DFT results

We ran LAK ΔSCF on r2SCAN geometries on a Zn atom (with a share of the trapped electrons; neighbours O at 1.94, 1.98 and 2.13 Å; nearest metal In at 2.52 Å; 2.7 Å from the defect) at an O vacancy holding one H (charge -1; as H on metal; the missing O was bonded to 1 In, 2 Ga and 1 Zn; nearest metals Ga at 1.8 Å, In at 2.5 Å, Ga at 2.5 Å, Zn at 2.7 Å and Zn at 2.9 Å) in low-density amorphous InGaZnO4 (5.53 g/cm³) (remark: not checked against measurements; a learned potential made the glass; it may ionize in a larger cell; metals trap two of the electrons, and in HSE06 such forms are almost never as stable as charge +1; includes a lasting rearrangement of the glass; without the cell's charged background, about 0.2 eV higher per unit of positive charge) and found that its core-level Zn 2p binding-energy shift (relative to its element's mean in the defect-free film) is -0.51 eV.